Simulation summary

| Formula | System | Theory | Remark | Result |
|---|---|---|---|---|
| bare, unpassivated NiSi(010) (space group No. 62, Pnma setting, b shortest) | surface Ni atom (bonded to 4 Si, and to Mg of the adsorbate; level with the adsorbate-free surface's top heavy atom) beside reacted MgCp2 (split into C5H5Mg (on Ni) and C5H5 (on Ni and Si)), coverage 0.89 per nm² | PBEsol ΔSCF on r2SCAN+rVV10 geometries | its lab check passed, but had no case like this; the thin slab distorts; the surface is metastable, as it has a lower form; its calibration, in a metal, may not carry over; other products may be lower | Fermi-referenced Ni 2p3/2 XPS binding energy calibrated to a single measured peak 853.04 eV |
| clean NiAl(110) slab | surface Ni atom (bonded to 6 Al and 4 Ni, and to Cl of the adsorbate; 0.1 Å below the adsorbate-free surface's top heavy atom; one of 2 alike) beside adsorbed atomic Cl, coverage 1.08 per nm² | RPBE ΔSCF on r2SCAN+rVV10 geometries | its lab check passed, but had no case like this | Fermi-referenced Ni 2p3/2 XPS binding energy calibrated to a single measured peak 852.43 eV; Ni 2p3/2 chemical shift referenced to the substrate's own Ni 2p3/2 line -0.45 eV |